Simulation summary

Ga3PAs2 in P3m1, #156
functional: PET-OMAD-S (machine-learned potential)
formation energy per atom: -0.33 eV per atom

TaNb in P4/nmm, #129
functional: MACE-MPA-0 (machine-learned potential)
formation energy per atom: 0.00 eV per atom

LaYN2 in P4/mmm, #123
functional: PET-OMat-S (machine-learned potential)
formation energy per atom: -1.50 eV per atom

Cd5Se2Te3 in Cm, #8
functional: PBE
formation energy per atom: -0.52 eV per atom

Cs2CdTe2O6 in R-3m, #166
functional: SevenNet-0+D3(BJ) (machine-learned potential)
formation energy per atom: -1.42 eV per atom

CoPd2NiAl4 in I4mm, #107
functional: optB88-vdW
remark: doubtful: it includes the strain energy of another functional's geometry
formation energy per atom: -0.66 eV per atom

Ta2W3C2N3 in P3m1, #156
functional: PET-OMAD-S (machine-learned potential)
formation energy per atom: -0.69 eV per atom

V3Sn2O9 in Cc, #9
functional: PBE+U
formation energy per atom: -2.17 eV per atom

Al3P2As in Imm2, #44
functional: PET-MAD-S 1.6 (machine-learned potential)
formation energy per atom: -0.69 eV per atom

NbP (niobium phosphide) in P-6m2, #187
functional: optB88-vdW
formation energy per atom: -1.00 eV per atom

FePtGe2 in P21, #4
functional: PBE
formation energy per atom: -0.14 eV per atom

SbGa3N2AsP in Cm, #8
functional: PBEsol
formation energy per atom: -0.08 eV per atom

Ba2HfPbO6 in P4/mmm, #123
functional: revPBE
remark: doubtful: it includes the strain energy of another functional's geometry
formation energy per atom: -2.40 eV per atom

Co2Ni2SiGe in P3m1, #156
functional: PBE
remark: doubtful
formation energy per atom: -0.24 eV per atom

ilmenite-type sodium bismuthate
functional: PBEsol
formation energy per atom: -1.21 eV per atom

PtNiTe2 in R3m
functional: optB88-vdW
formation energy per atom: -0.22 eV per atom

Re2CuGa in P4/mmm
functional: PBE
remark: doubtful: it includes the strain energy of another functional's geometry
formation energy per atom: 0.46 eV per atom

Ta3VO10 in Amm2, #38
functional: PBEsol
formation energy per atom: -2.66 eV per atom

rutile-type tungsten dioxide
functional: PW91
remark: doubtful: it includes the strain energy of another functional's geometry
formation energy per atom: -1.96 eV per atom
measured: WO2 (P21/c): formation enthalpy = -590 kJ/mol (298 K)

RuCo2NiSi8 in P4/mmm, #123
functional: RPBE
formation energy per atom: -0.33 eV per atom

CrBr3, sheet
functional: LDA
formation energy per atom: -1.10 eV per atom

SrCaNb2O6 in P4/mmm, #123
functional: WC
formation energy per atom: -3.08 eV per atom

InSn2NbO6 in P4/mmm, #123
functional: PBEsol
formation energy per atom: -1.71 eV per atom

PrCo7O12 in Immm, #71
functional: PBE+U
formation energy per atom: -1.58 eV per atom